InGaZnO4 (P2/m), W on In's site, Ga and Zn ordered in rows, charge +1, spin 1, on the In site with 6 O at a mean 2.19 Å, about C2h symmetry, nucleus: W with 6 O at 2.02 to 2.13 Å, part of the defect and with the most spin by DD-PBE0 on HSE06 geometries (remark: transition-metal guests' couplings missed their lab check; sensitive to the k-mesh; rough, as it's sensitive to the k-mesh; the orbital term is left out, and may be large; the isotropic part lacks core polarization) -> b(¹⁸³W) (hyperfine tensor with A∥ = a + 2b) 16.8 MHz
HfZrO4 (Pc, monoclinic), W–Y defect pair (WHf–YZr), polar orthorhombic phase, Hf and Zr in alternate (001) planes, charge -1, spin 1, about C1 symmetry, nucleus: W with 7 O at 1.96 to 2.28 Å, part of the defect and with the most spin by PBEsol on HSE06 geometries (remark: transition-metal guests' couplings missed their lab check; the orbital term is left out, and may be large; the isotropic part lacks core polarization) -> b(¹⁸³W) (hyperfine tensor with A∥ = a + 2b) 9.11 MHz
monoclinic HfO2 (P21/c, monoclinic), W–Zr defect pair (WHf–ZrHf), charge 0, spin 1, about C1 symmetry, nucleus: W with 7 O at 2.02 to 2.20 Å, part of the defect and with the most spin by r2SCAN on HSE06 geometries (remark: transition-metal guests' couplings missed their lab check; the orbital term is left out, and may be large; the isotropic part lacks core polarization; in a test radical the isotropic part was over 25% off the all-electron value) -> b(¹⁸³W) (hyperfine tensor with A∥ = a + 2b) 8.53 MHz